| Formula | Symmetry | Case | Functional | Result |
|---|---|---|---|---|
| Ni4PtAl5 | P4/mmm | - | DFT (PBEsol) | lowest optical phonon at the zone centre (negative if imaginary) 69.82 cm⁻¹ |
| Ti3SiC | Pm-3m | - | DFT (PBEsol) | lowest optical phonon at the zone centre (negative if imaginary) 144.8 cm⁻¹ |
| K2Na2MgZn3P4 | Fmm2 | uniaxial [100] strain of +2% | HSE06 hybrid DFT | lowest optical phonon at the zone centre (negative if imaginary) 92.41 cm⁻¹ |
| Y2ScAlO6 | R-3 | - | r2SCAN meta-GGA | lowest optical phonon at the zone centre (negative if imaginary) 109.3 cm⁻¹; mean lattice thermal conductivity at 300 K 2.532 W/(m K); lattice thermal conductivity across the c axis at 300 K 2.661 W/(m K); lattice thermal conductivity along the c axis at 300 K 2.272 W/(m K); mean lattice thermal conductivity at 300 K with a single isotope of each element 2.532 W/(m K) |